{"compound": "rutile tin dioxide", "space_group": "P4_2/mnm", "system": "Si at the Sn position, neutral defects, 1 × 10²⁰ cm⁻³, directionally averaged", "method": "r2SCAN + T-matrix and Boltzmann transport", "remark": "this method missed its lab check", "lattice thermal conductivity (T = 300 K, boundary mean free path Λb = 20 nm) [W/m-K]": 10.4, "lattice thermal conductivity (T = 300 K, boundary mean free path Λb = 100 nm) [W/m-K]": 19.1, "lattice thermal conductivity (T = 300 K, boundary mean free path Λb = 1000 nm) [W/m-K]": 30.0}
{"compound": "polar orthorhombic Hf0.5Zr0.5O2 (space group 29) with cation-site La at 6.25% and compensating O vacancies on 1.56% of the O sublattice", "system": "(111) film, -1% biaxial strain, Hf15Zr15La2O63 SQS cell, homogeneous polarization switching with polar and spacer layers interchanged", "method": "r2SCAN+rVV10", "transition-state volume per cation [Å3]": 33.94, "calculated energy band gap (at the transition state) [eV]": 4.27}
{"compound": "two-dimensional MoS2 monolayer", "system": "one impact of a neutral 25 eV Ar atom, incident along the normal, on a line that passes 0.98 Å from S at the top and 1.12 Å from Mo 1.6 Å below the top, slab at 0 K", "method": "r2SCAN molecular dynamics", "remark": "not checked against measurements; one trajectory, not a mean", "final translational energy E_f of scattered Ar [eV]": 3.82, "percentage of initial kinetic energy retained by the reflected argon [%]": 15.3, "final polar angle of the scattered Ar atom relative to the surface normal [°]": 4, "angular deflection of the scattered argon from its initial direction [°]": 176}
{"compound": "hydroxylated monoclinic ZrO2(-111) facet bearing 4.5 bridging OH groups per square nanometer", "system": "reaction O-H* + Ru(PhEt)(Et-chd) → O-Ru(Et-chd)(PhEt·H)* (Ru(PhEt)(Et-chd) = (1-ethyl-1,4-cyclohexadiene)(ethylbenzene)ruthenium), at a gas pressure of 10 Pa, in a 1.33 nm² simulation cell", "method": "transition-state theory on HSE06-D3(BJ)//r2SCAN+rVV10", "remark": "r2SCAN+rVV10 missed its lab check on sticking probabilities; a higher saddle may lie on the way; a lower path may exist; the product can fall back, so it assumes a further step that takes 1 s; with estimated vibrations", "log₁₀ of the net reaction rate per surface site (s⁻¹) at 150 °C, side reactions ignored": -15.3, "log₁₀ of the net reaction rate per surface site (s⁻¹) at 250 °C, side reactions ignored": -14.7, "log₁₀ of the net reaction rate per surface site (s⁻¹) at 350 °C, side reactions ignored": -14.8, "log₁₀ of the net reaction rate per surface site (s⁻¹) at 450 °C, side reactions ignored": -14.9}
{"compound": "amorphous InGaZnO4 generated with a cooling rate of 3 K/ps", "system": "Zn atom (with a share of the trapped electrons; neighbours O at 1.97, 1.98 and 1.99 Å; nearest metal In at 2.58 Å; 1.99 Å from the defect) at an O vacancy (charge 0; the missing O was bonded to 1 In, 1 Ga and 1 Zn; nearest metals In at 1.7 Å, Zn at 2.0 Å, Ga at 2.1 Å, Zn at 2.8 Å and Ga at 3.1 Å)", "method": "HSE06 ΔSCF on r2SCAN geometries", "remark": "not checked against measurements; a learned potential made the glass; it may ionize in a larger cell", "Zn 2p XPS binding energy shift vs. the mean over Zn atoms in the defect-free film [eV]": -0.41}
{"compound": "amorphous In-Ga-Zn-O (In:Ga:Zn = 1:2:1)", "system": "In atom (bonded to 6 O; 3.74 Å from the defect) at an O vacancy (charge +2; the missing O was bonded to 3 Ga; nearest metals Ga at 2.0 Å, Ga at 2.1 Å, Ga at 2.2 Å, Zn at 2.7 Å and Zn at 3.1 Å)", "method": "DFT (r2SCAN)", "remark": "such values missed their lab check, which had only other elements; a learned potential made the glass", "quadrupole coupling constant C_Q of ¹¹⁵In [MHz]": 179, "quadrupole asymmetry parameter η": 0.55}
{"compound": "a single Ir adatom at a B step (with a triangular microfacet), with Sn in every second site of its edge, of Ir(111)", "method": "transition-state theory on RPBE with r2SCAN+rVV10's prefactor", "remark": "the same calculation in r2SCAN+rVV10 missed its lab check on barriers; the adatom is metastable, as it's lower once it enters or rearranges the surface; the added element's arrangement is assumed", "k_hop,down per path (T = 25 °C) [s⁻¹]": 0.052, "k_hop,down per path (T = 100 °C) [s⁻¹]": 27, "k_hop,down per path (T = 250 °C) [s⁻¹]": 33000, "k_hop,down per path (T = 400 °C) [s⁻¹]": 1.7e+06}
{"compound": "Si/Ti-terminated Ti5Si3(0001) with one Ti atom 5.1 Å below the surface replaced by P", "system": "relaxed P position: off-site", "method": "r2SCAN+rVV10 on rescaled rev-vdW-DF2 geometries", "remark": "the same calculation in rev-vdW-DF2 missed its lab check on pure metals; the slab may have a lower magnetic state", "substitution energy of P for Ti (P referenced to gas-phase PH3 minus 3/2 H2, Ti to solid Ti) [eV]": 1.17}
{"compound": "tetragonal Mo2B", "space_group": "I4/mcm", "system": "r2SCAN structure", "method": "hybrid DFT (HSE06)", "remark": "the lattice has imaginary phonons at 295 K in one or more functionals", "Sharvin conductance per unit area through the (001) plane [×10¹⁵ S/m²]": 0.958, "Sharvin conductance per unit area through the (100) plane [×10¹⁵ S/m²]": 0.781, "Sharvin conductance per unit area through the (110) plane [×10¹⁵ S/m²]": 0.816, "Sharvin conductance per unit area through the (101) plane [×10¹⁵ S/m²]": 0.892, "Sharvin conductance per unit area through the (111) plane [×10¹⁵ S/m²]": 0.879}
{"compound": "thermal atomic layer deposition of Al3Ti from sequential pulses of Ti(C6H6)2 and AlH3(N(CH3)3) on the Al-terminated Al3Ti(110) surface", "system": "doses: 10 Pa for 2 s then 100 Pa for 10 s, with 5 s purges", "method": "a mean-field microkinetic model on optB88-vdW//rev-vdW-DF2 (worse than guessing on published processes)", "remark": "this model missed its lab check; the model has no sink for the precursor's carbon, so any that stays limits growth; the cycles deposit an excess of the co-reactant's metal, with solid Al4C3 favoured; the co-reactant alone keeps depositing its own metal", "net Al growth per cycle at 100 °C [atoms/nm²]": 490000, "net Ti growth per cycle at 100 °C [atoms/nm²]": 0.00, "net Al growth per cycle at 200 °C [atoms/nm²]": 1.3e+07, "net Ti growth per cycle at 200 °C [atoms/nm²]": 0.00, "net Al growth per cycle at 300 °C [atoms/nm²]": 1.2e+07, "net Ti growth per cycle at 300 °C [atoms/nm²]": 0.00}
{"compound": "the reaction BHF2* → BF2* + H* on Mo(321)", "method": "r2SCAN+rVV10//rev-vdW-DF2", "remark": "the same calculation in rev-vdW-DF2 missed its lab check", "intrinsic activation energy of the surface step, from the adsorbed reactant [eV]": 0.14, "TS energy vs. gas-phase reactant [eV]": -1.27}
{"compound": "monoclinic hafnium oxide", "space_group": "P2_1/c", "system": "Re at the Hf position, net spin moment: 1 μB for charge -4, 0 μB for charge -5", "method": "HISS", "remark": "an unsure charge correction; the host also self-traps holes; such values missed their lab check", "photon energy of vertical emission on hole capture at charge -5, if radiative [eV]": 5.06}